Calculated properties

| Crystal | System | Method | Average distance between the defect N atom and 2 neighboring O atoms [angstrom] |
|---|---|---|---|
| rhombohedral perovskite LaAlO₃ | Mg–N complex (MgAl–NO), charge +2, C1 symmetry | RPBE at r2SCAN's lattice | 1.498 |
| m-ZrO₂ | N–Y complex (NO–YZr), charge +3, at a 3-fold site of O, C1 symmetry | PBEsol at r2SCAN's lattice | 1.359 |